compound	space group	functional	remark	B/G	longitudinal elastic wave velocity (v_l) [km s⁻¹]	v_t [km s⁻¹]	v_m [km s⁻¹]	Θ_D [K]	minimum lattice thermal conductivity [W/m·K]
LaRhAs (lanthanum rhodium arsenide)	P63/mmc	DFT-r2SCAN	metallic, and in good metals electrons carry most of the heat	4.04	4.27	1.84	2.08	221	0.56
HfPtGa	P-62m	DFT-r2SCAN	metallic, and in good metals electrons carry most of the heat	2.13	4.52	2.43	2.71	312	0.78
Pd9AuAl2	P4/mmm	DFT-r2SCAN	metallic, and in good metals electrons carry most of the heat	4.06	4.61	1.99	2.24	272	0.79
Pd6Mg2BP	P-1	DFT-r2SCAN	metallic, and in good metals electrons carry most of the heat	4.37	4.60	1.92	2.18	262	0.77